DFT results

When GeSSe (C2, monoclinic) (ordered variant in C2) is calculated with r²SCAN, the theoretical energy gap is 2.0 eV. We ran r²SCAN on zinc-blende CdSe (F-43m) (at 4 GPa) and found that its theoretical energy gap is 1.2 eV. As measured, CdSe (sphalerite, F-43m) at ambient pressure has a band gap of 1.7 eV (300 K, direct). When PbSnI4 (R-3m, rhombohedral) (ε_biax = +1.5% in the (0001) plane, all other strains zero) is calculated with HSE, the theoretical energy gap is 2.6 eV. When lithium niobite (LiNbO2) (ε_biax = +1% in the (0001) plane, all other strains zero) is calculated with GW (G0W0@PBE), the theoretical energy gap is 2.3 eV.